## Ca2HfO4 (Pbam)
DFT-r2SCAN results
heat of formation: -3.55 eV per atom

## Bi2S4Sn3Te2 (R-3m)
DFT-HSE06 results
calculated minimum direct band gap: 0.26 eV

## CrO6Sc3 (R-3), neutral oxygen vacancy (V_O)
r²SCAN+U results
change in net magnetic moment per vacancy: 0.00 Bohr magnetons

## NbSe (P63/mmc)
r²SCAN+rVV10 results
heat of formation: -0.70 eV per atom

## In2Te5(I), interstitial chlorine atom (Cl_i)
the study of a defect (r²SCAN+rVV10, against HSE06's band edges) results
ΔEf of the defect at midgap under optimal growth conditions for its formation: 1.22 eV
ΔEf of the interstitial (EF at mid-gap, μ of the pure element): -0.37 eV

## AgAlMg2Te4 (I-42m), interstitial silver (Ag_i)
the study of a defect in HSE06 (with r²SCAN+rVV10's lattice and size correction) results
donor level below the CBM (HSE06): 0.79 eV
defect acceptor charge transition level (CTL) relative to EV from the HSE06 hybrid functional: 2.68 eV
HSE06 ionization energy of the deepest defect level, measured from the nearer band edge: 0.79 eV

## AlNiPd4 (Cmmm)
DFT-r2SCAN results
crystal density: 10.18 g cm⁻³
signed distance to the hull of all other phases (positive above): 6 meV atom⁻¹
E_coh: 4.55 eV per atom
DOS at the Fermi level: 0.51 per eV per atom

## As4Ga4HgSe (R3m), (0001) surface
r²SCAN+rVV10 results
remark: may be polar
specific surface energy: 0.80 J/m²

## Cu4Dy3Sn4 (Immm)
DFT-r2SCAN results
shear modulus of elasticity: 52 GPa
E-modulus: 131 GPa

## Ho2NiSi3 (Fmmm)
DFT-r2SCAN results
heat of formation: -0.91 eV per atom

## LaPd2Al10 (Fmmm), interstitial Be
DFT-r2SCAN results
lattice volume expansion due to a single beryllium interstitial: 10.8 Å3
net cell magnetic moment change ΔM for one added Be atom: 0.00 Bohr magnetons

## ClSV (Pmmn)
r²SCAN+D4 results
sliding barrier ΔE_slide: 4.47 meV/Å²

## Mg4Se3Te (Pmn21)
r²SCAN+rVV10 results
crystal density: 3.46 g cm⁻³
signed distance to the hull of all other phases (positive above): 22 meV atom⁻¹
E_coh: 3.57 eV per atom

## pseudobrookite Fe2O5Ti
r²SCAN+U+rVV10 results
bulk modulus K: 193 GPa

## Co13Ni2 (P-1)
DFT-r2SCAN results
bulk modulus K: 205 GPa

## Hf2N4Zr3 (C2/m), (201) surface
DFT-r2SCAN results
workfunction: 3.07 eV